Simulation summary

Calculations on a Ga atom (bonded to 4 O; 3.29 Å from the defect) at an O vacancy (charge 0; the missing O was bonded to 2 In and 2 Ga; nearest metals In at 1.8 Å, Ga at 2.1 Å, Ga at 2.1 Å, In at 2.6 Å and Ga at 3.3 Å) in amorphous ternary oxide containing indium and gallium in a mole ratio of 1 to 2 with r2SCAN (remark: such values missed their lab check; a learned potential made the glass) yield a quadrupole interaction constant C_Q of the ⁷¹Ga nucleus of 13.2 MHz and an EFG tensor asymmetry of 0.62.

With LAK on r2SCAN geometries, we obtain for a Ga atom (bonded to 5 O; 3.43 Å from the defect) at an O vacancy holding one H (charge +1; as H on metal; the missing O was bonded to 3 Ga; nearest metals Ga at 1.7 Å, Ga at 2.1 Å, Ga at 2.2 Å, Ga at 3.4 Å and Ga at 3.6 Å) in amorphous ternary oxide containing indium and gallium in a mole ratio of 1 to 5 (remark: such values missed their lab check; a learned potential made the glass; the structure isn't a minimum in HSE06; the sign means little, as η is near 1) a quadrupole interaction constant C_Q of the ⁷¹Ga nucleus of -18.6 MHz.

With r2SCAN, we obtain for a Ga atom (bonded to 5 O; 3.45 Å from the defect) at an O vacancy holding two H (charge 0; as two H on metals; the missing O was bonded to 1 In, 1 Ga and 1 Zn; nearest metals Ga at 1.7 Å, Zn at 2.1 Å, In at 2.3 Å, Ga at 3.3 Å and Ga at 3.7 Å) in amorphous In-Ga-Zn-O (In:Ga:Zn = 1:4:1) (remark: such values missed their lab check; a learned potential made the glass) a quadrupole interaction constant C_Q of the ⁷¹Ga nucleus of 8.0 MHz and an EFG tensor asymmetry of 0.86.

With LAK on r2SCAN geometries, we obtain for a Ga atom (with a share of the trapped electrons; neighbours O at 1.91, 1.91 and 1.94 Å; nearest metal Ga at 2.49 Å; 1.78 Å from the defect) at an O vacancy holding one H (charge -1; as H on metal; the missing O was bonded to 2 Ga and 1 Zn; nearest metals Ga at 1.2 Å, Ga at 1.8 Å, Zn at 2.1 Å, Ga at 3.4 Å and Ga at 3.7 Å) in amorphous Ga-Zn oxide (Ga:Zn = 1:1) (remark: such values missed their lab check; a learned potential made the glass; metals trap two of the electrons) a quadrupole interaction constant C_Q of the ⁷¹Ga nucleus of -22.9 MHz and an EFG tensor asymmetry of 0.45.

With r2SCAN, we obtain for a Ga atom (bonded to 4 O; 3.86 Å from the defect) at an O vacancy with one H 3.0 Å away (charge -1; as H on metal; the missing O was bonded to 3 Ga; the metals nearest to the vacant site are Ga at 1.5 Å, Ga at 1.8 Å, Ga at 2.3 Å, Ga at 3.2 Å and Ga at 3.5 Å) in am-Ga₂O₃ (remark: such values missed their lab check; a learned potential made the glass; metals trap two of the electrons) a quadrupole interaction constant C_Q of the ⁷¹Ga nucleus of 26.3 MHz and an EFG tensor asymmetry of 0.02.

With HSE06 on r2SCAN geometries, we obtain for a Ga atom (bonded to 5 O; 3.62 Å from the defect) (the higher in coupling of 2 such) at an O vacancy (charge 0; the missing O was bonded to 1 In and 2 Ga; nearest metals In at 1.3 Å, Ga at 1.8 Å, Ga at 2.4 Å, In at 3.3 Å and Zn at 3.5 Å) in amorphous In-Ga-Zn oxide (In:Ga:Zn = 2:3:1) (remark: such values missed their lab check; a learned potential made the glass; the sign means little, as η is near 1) a quadrupole interaction constant C_Q of the ⁷¹Ga nucleus of -10.8 MHz.

Calculations on a Ga atom (bonded to 4 O; 2.50 Å from the defect) at interstitial H (charge -1; as H on metal; nearest metals Zn at 1.7 Å, Zn at 1.7 Å, Ga at 2.5 Å, Ga at 3.1 Å and Ga at 3.3 Å) in amorphous ternary oxide containing gallium and zinc in a mole ratio of 2 to 1 with r2SCAN (remark: such values missed their lab check; a learned potential made the glass; usually not the lowest form at this charge; includes a lasting rearrangement of the glass) yield a quadrupole interaction constant C_Q of the ⁷¹Ga nucleus of -12.5 MHz and an EFG tensor asymmetry of 0.76.

Calculations on a Ga atom (bonded to 4 O; 2.67 Å from the defect) at an O vacancy holding two H (charge 0; as two H on metals; the missing O was bonded to 2 Ga and 1 Zn; nearest metals Ga at 1.7 Å, Ga at 1.9 Å, Zn at 2.0 Å, Ga at 3.0 Å and Ga at 3.2 Å) in amorphous ternary oxide containing gallium and zinc in a mole ratio of 5 to 1 with r2SCAN (remark: such values missed their lab check; a learned potential made the glass) yield a quadrupole interaction constant C_Q of the ⁷¹Ga nucleus of 17.4 MHz and an EFG tensor asymmetry of 0.43.